Computed values

r²SCAN gives Ba3Sr4Gd3Lu3NiTe12 (space group R3) (remark: the magnetic order is undecided) a net spin moment of 0.27 μB/atom. r2SCAN+rVV10 predicts that ZrAu2AsP (space group P21/m) has a net spin moment of 0.00 μB/atom. r2SCAN+rVV10 gives MgZrSnO4 (space group Pnma) a net spin moment of 0.00 μB/atom. r²SCAN gives AlTe2I (space group I212121) a net spin moment of 0.00 μB/atom. r2SCAN+rVV10 gives GeSb2O7 (space group P21212) a net spin moment of 0.00 μB/atom. r2SCAN+rVV10 gives CuMgHgAlSe4 (space group I-4) a net spin moment of 0.00 μB/atom. r²SCAN predicts that GaWN3 (space group Pmn21) has a net spin moment of 0.00 μB/atom. r2SCAN+rVV10 predicts that W3S7 (space group C2) has a net spin moment of 0.00 μB/atom.